DFT results

Calculations on Nd3W2N6 (I4/mmm) with r2SCAN meta-GGA yield a formation energy of -1.24 eV/atom. Calculations on Cu5Sc4La (P4/mmm) with r2SCAN meta-GGA yield a bulk modulus of 86 GPa.